| compound | space group | system | method | E_strained − E_unstrained [meV atom⁻¹] | half-trace of the in-plane stress tensor (compression negative) [GPa] |
|---|---|---|---|---|---|
| Sr2HfTiO6 | Pmm2 | -1.5% biaxial strain in the (100) plane | PBEsol | 6.774 | -5.597 |